First-principles data

According to r2SCAN+rVV10, S/Mo(110) with 1.2 S atoms nm⁻² adsorbed on the originally clean surface (cell area 0.84 nm²) (remark: this method missed its lab check on level shifts) has a φ of 4.75 eV and a ΔWF vs. unmodified surface of 0.09 eV.
At the r2SCAN with HSE06 band edges + a polaron self-interaction correction level, a tungsten-on-cerium substitution (W_{Ce}) in fluorite CeO2 shows a zero-phonon line energy E_ZPL for capture of a hole by the defect with charge +1 of 3.15 eV, a structural relaxation energy after a defect of charge +1 captures a hole of 0.49 eV, an average phonon energy for hole capture in charge state +1 of 63 meV, a lower limit on the Huang–Rhys factor for hole capture by a center of charge +1 of 7.7, a classical barrier ΔE_b for non-radiative hole capture in the +1 charge state of 3.59 eV and an emission FWHM at 300 K for hole capture in charge state +1 of 0.45 eV.
According to LAK on r2SCAN geometries, an O atom (neighbours Ga at 1.88 Å (which has 4 O), Ga at 1.94 Å (4 O), Zn at 2.18 Å (4 O), In at 2.31 Å (5 O); 2.68 Å from the defect) at an O vacancy (charge +2; the missing O was bonded to 1 In, 2 Ga and 1 Zn; nearest metals In at 2.2 Å, Zn at 2.4 Å, Ga at 2.5 Å, Ga at 2.8 Å and In at 3.1 Å) in amorphous InGaZnO4 (cooled at 3 K/ps) (remark: such values missed their lab check; a learned potential made the glass) has a ¹⁷O C_Q of -3.60 MHz and a quadrupolar asymmetry of 0.71.
According to rev-vdW-DF2, the sublimation Al2(C7H16NO2)2(Me)4(s) → Al2(C7H16NO2)2(Me)4(g) (C7H16NO2 has SMILES COCCNCC(C)(C)[O-]) (P-1 molecular crystal with 2 formula units in the primitive unit cell) (remark: this method missed its lab check on differences between like compounds; this functional's sublimation energies depend on the pseudopotentials) has an electronic sublimation energy (no vibrational corrections) of 153.0 kJ mol⁻¹, a sublimation enthalpy at 298 K, estimated as the static lattice energy magnitude minus 2RT of 148.1 kJ mol⁻¹, a crystal dissociation energy into unrelaxed monomers of 159.4 kJ mol⁻¹ and a negative of the monomer deformation energy in the crystal (−E_def) of -6.3 kJ mol⁻¹.
According to HSE06, a phosphorus-on-oxygen substitution (P_{O}) in low quartz (SiO2) (most stable geometry for each charge state) (remark: the spin is unsure; the supercell may bias an open shell's anisotropy; not checked against measurements) has a ΔE_f (q = +1, E_F = E_VBM) at a hydrostatic volume change ΔV/V_0 = -1.5% of 64 meV, a ΔE_f (q = +1, E_F = E_VBM) at a hydrostatic volume change ΔV/V_0 = +1.5% of -59 meV, a change in defect formation energy at -2% biaxial strain in the (001) plane for charge state +1, with the Fermi level at the VBM of 147 meV, a change in defect formation energy at +2% biaxial strain in the (001) plane for charge state +1, with the Fermi level at the VBM of -125 meV, an E_form(ε = -1%) − E_form(ε = 0), uniaxial σ ∥ [100], q = +1, E_F = E_V, lowest-energy orientation of 7 meV and an E_form(ε = +1%) − E_form(ε = 0), uniaxial σ ∥ [100], q = +1, E_F = E_V, lowest-energy orientation of -69 meV.
At the r2SCAN + T-matrix and Boltzmann transport level, a substitutional palladium dopant (Pd_{Si}) in c-Si (electrically neutral, 1x10^20 defects/cc) (remark: this method missed its lab check; rough, as its electronic state depends on the k-points; rough, as an atom is too loosely held to be harmonic) shows a phonon thermal conductivity at 300 K with mean free paths limited to 20 nm by boundary scattering of 11.6 W/m·K, a phonon thermal conductivity at 300 K with mean free paths limited to 100 nm by boundary scattering of 19.4 W/m·K and a phonon thermal conductivity at 300 K with mean free paths limited to 1000 nm by boundary scattering of 24.2 W/m·K.
At the rev-vdW-DF2//r2SCAN+rVV10 level, the etch step *Ir + *Br → IrBr(g) (the Ir is an adatom, and takes Br from the terrace) on Ir(111) whose terrace holds 1.0 Br atoms per nm² (cell area 1.02 nm²) (remark: not checked against measurements; its electronic state is in doubt) shows an activation energy barrier of 0.10 eV and an E_a,rev (from the adsorbed products) of 0.47 eV.
At the PBEsol level, wurtzite ZnO with uncompensated vacancies on 2.08% of the O sites (stress-free, Zn48O47 cell) (remark: not checked against measurements) shows a kt² of 6.5 %.
At the r2SCAN + Boltzmann transport level, clean, step-free C40 VSi2(10-10) surface terminated by Si (cut with its top layer 0.64 Å above the next (Si) layer, termination variant 1, primitive surface cell) (remark: this method missed its lab check on pure metals) shows a fraction of drift momentum lost in surface scattering, 1 - p (0 if specular) of 0.327, a one surface's contribution to (ρ − ρ_0)d in a thick film, averaged over all current directions of 9.37 μΩ cm nm, an excess resistivity × film thickness per surface, thick-film limit, for current flow along [1-210] of 10.58 μΩ cm nm, an excess resistivity × film thickness per surface, thick-film limit, for current flow along [0001] of 8.16 μΩ cm nm, a non-specularity 1 − p of electron scattering, unrelaxed geometry (0 if specular) of 0.294 and a dρ/d(1/t) per surface in the thick-film limit for specularity parameter p = 0 of 28.61 μΩ cm nm.
At the r2SCAN+rVV10 level, a (001)-oriented SrMoO3/P4mm-PbZr0.5Ti0.5O3/SrMoO3 heterostructure with SrO-terminated electrodes under short-circuit boundary conditions (17 cation planes thick, ending in (Zr,Ti)O2, ordered alloy, cubic perovskite SrMoO3 strained to fit the film, abrupt single-domain model) (remark: not checked against measurements; carriers spilled into the film in r2SCAN+rVV10, so barriers and fields reflect a pinned band edge, not the interface) shows an out-of-plane E-field in the film (negative if depolarizing) of -5.5 MV/cm.
At the TASK level, V_O near the SiO2/Si3N4 interface (within a-SiO2, 4.1 Å beyond interface 2, first shell of 2 Si) (remark: one site in one model; a metastable level in HSE06; the same calculation in HSE06 missed its lab check) shows a (+1/0) charge transition level above the VBM of amorphous Si3N4 of 1.28 eV.
At the rev-vdW-DF2 level, solid Sn(iPr-amd)2 (crystal type: molecular, space group: Pbca, formula units per cell: 8) (remark: this method missed its lab check on differences between like compounds; probably too high, as the crystal has no thermal expansion or disorder) shows a subl. entropy (298 K, 1 bar) of 235 J/(mol K).
According to r2SCAN, an O atom (bonded to 3 In and 1 Zn; 3.53 Å from the defect) at an O vacancy holding one H (charge +1; as H on metal; the missing O was bonded to 3 In and 1 Ga; nearest metals Ga at 2.0 Å, In at 2.3 Å, In at 2.4 Å, In at 2.5 Å and In at 2.9 Å) in amorphous multicomponent oxide with In, Ga and Zn cations in a mole ratio of 3:1:1 (remark: such values missed their lab check; a learned potential made the glass) has a ¹⁷O C_Q of 2.28 MHz and a quadrupolar asymmetry of 0.88.
At the PBEsol level, wurtzite Al0.75Sc0.25N with B on 8.33% of the cation sites ((0001) film at -1% biaxial strain, one quasi-random Al32Sc12B4N48 cell) (remark: not checked against measurements) shows an ε_⊥^S (static, E ⊥ c) of 10.43 and an ε_zz (static, z ∥ c) at constant strain of 12.51.
According to r2SCAN+rVV10, a freestanding corundum-type Al2O3 (α phase, R-3c) nanosheet with (11-20) faces and a thickness of 2 cation layers (indices in the a, b, c = 4.8, 4.8, 13.0 Å setting, adsorbate-free) (remark: not checked against measurements; it may have no barrier to the lower form; only metastable) has a σ_surf along the 5.12 Å cell vector (tension-positive convention) of 0.08 N/m, a surface stress component perpendicular to the 5.12 Å axis (positive in tension) of 3.00 N/m and a shear surface stress abs(f_12) (axis 1 along the 5.12 Å lattice vector) of 1.52 N/m.
According to transition-state theory on optB88-vdW//r2SCAN+rVV10 (no better than guessing on published processes), the initial uptake of tricarbonyl(cycloheptatriene)molybdenum after the inhibitor 3-hexyne (100 Pa; a full layer wherever it stays) on clean Mo(110) compared with amorphous SiO2 with an OH density of 4.1 nm⁻² (precursor partial pressure 10 Pa) (remark: r2SCAN+rVV10 missed its lab check on sticking probabilities; first steps on ideal surfaces, not a film's selectivity; one patch of a glass that a learned potential made; the limits are for a further step that takes 1 s or no time; the slab has a lower form; this approach missed its lab check on selectivity; uptake on Mo(110) is rough; uptake on SiO2 may be too low) has a lower bound on the base-10 logarithm of the uptake rate on Mo(110) relative to SiO2 at 150 °C of -26.6, a lower bound on the base-10 logarithm of the uptake rate on Mo(110) relative to SiO2 at 250 °C of -20.3, a lower bound on the base-10 logarithm of the uptake rate on Mo(110) relative to SiO2 at 350 °C of -17.5, an upper estimate of log10 of the uptake rate on Mo(110) relative to SiO2 at 150 °C of -22.8, an upper estimate of log10 of the uptake rate on Mo(110) relative to SiO2 at 250 °C of -16.6 and an upper estimate of log10 of the uptake rate on Mo(110) relative to SiO2 at 350 °C of -12.4.
According to ωB97M-V//ωB97X-D3(BJ), the prereaction complex for the ligand exchange CuCl(g) + SiH2Cl2(g) → CuH(g) + SiHCl3(g) (spin multiplicity 1) (remark: not checked against measurements) has a ΔH(298 K) relative to separated reactants of -80.1 kJ mol⁻¹.
At the r2SCAN level, Ti replacing Au at the coherent twin interface with (111) twin plane in Au (Fm-3m, cubic) shows a QTAIM charge of Ti in the site adjacent to the fault plane of 1.60 e, a distance between titanium and its closest atom, for Ti on the site nearest the fault plane of 2.868 Å, a Bader charge on Ti in the bulk-like region far from the fault of 1.60 e, a distance between Ti and its closest neighboring atom, far from the fault of 2.87 Å and a relaxation volume at a bulk-like site far from the fault plane of -1.4 Å3.
At the ωB97M-V//ωB97X-D3(BJ) level, the gas-phase reaction Hf(CH3O)(MeCp)2(CH3) + SiH(NH2)3 → HfH(CH3O)(MeCp)2 + Si(CH3)(NH2)3 (second reactant: a molecular model of a hydride on nitride; surface modeled: silicon nitride) shows a ratio of the Eckart tunneling-corrected to the uncorrected rate constant for the highest TS at 100 °C of 1, a ratio of the Eckart tunneling-corrected to the uncorrected rate constant for the highest TS at 200 °C of 1, a ratio of the Eckart tunneling-corrected to the uncorrected rate constant for the highest TS at 300 °C of 1 and a ratio of the Eckart tunneling-corrected to the uncorrected rate constant for the highest TS at 400 °C of 1.
At the r2SCAN+rVV10 level, HF-adsorbed Ge(100) (θ = 1.6 HF/nm², clean starting surface: p(2×2), buckled dimers) (cell area 1.28 nm²) (remark: from a provisional projection) shows a H-Ge ICOHP (avg.), added H attached to 1 Ge of -6.08 eV and a mean H-Ge bond order (ICOBI) for added H bonded to 1 Ge of 0.93.
According to optB86b-vdW on r2SCAN geometries, molybdenum diffusing by the vacancy mechanism in W2C (P-31m, trigonal) (W-site substitutional–vacancy pair, vacancy also on the W site) (remark: the same calculation in r2SCAN missed its lab check) has a Q at fixed vacancy concentration of 2.67 eV.
According to ωB97M-V//r2SCAN+rVV10, tricarbonyl(cycloheptatriene)molybdenum adsorbed on amorphous Si3N4 with 4.3 NH2 and 4.3 NH per nm² (1.16 nm² cell) (remark: not checked against measurements; one patch of a glass that a learned potential made; the slab has a lower form) has a molecular ΔE_ads (negative for binding) of -0.96 eV.
At the r2SCAN level, the 12 O atoms (those within 4 Å of the defect) at an O vacancy (charge +2; the missing O was bonded to 2 In and 2 Ga; nearest metals In at 2.2 Å, Ga at 2.2 Å, Ga at 2.3 Å, In at 2.4 Å and In at 3.0 Å) in amorphous In-Ga-Zn oxide (In:Ga:Zn = 3:2:1) (remark: not checked against measurements; a learned potential made the glass; includes a lasting rearrangement of the glass; without the cell's charged background, about 0.2 eV higher per unit of positive charge) shows a mean O 1s binding energy shift in the initial-state approximation, relative to the same atoms without the defect of 0.05 eV.
According to PBEsol on HSE06 geometries, an iron-on-hafnium substitution (Fe_{Hf}) in m-HfO2 (charge 0, spin 2, about C1 symmetry, nucleus: O with 1 Fe at 2.02 Å and 2 Hf at 2.06 to 2.12 Å, 2.02 Å from the atom with the most spin) (remark: the ground state is unsure) has a ¹⁷O hyperfine coupling (A_xx + A_yy + A_zz)/3 of -18.2 MHz, an anisotropic ¹⁷O hyperfine coupling constant b (A∥ = a + 2b) of -3.36 MHz, an oxygen-17 quadrupole coupling constant (QCC) of -2.34 MHz and a N↑ − N↓ in the atom's Voronoi cell of 0.198 electrons.